Calculated properties

Formula	Space group	Functional	Lowest zone-center optical phonon frequency (negative if imaginary) [1/cm]
CdHgMg2Se4	#25	PET-OMAD-S (machine-learned potential)	24.47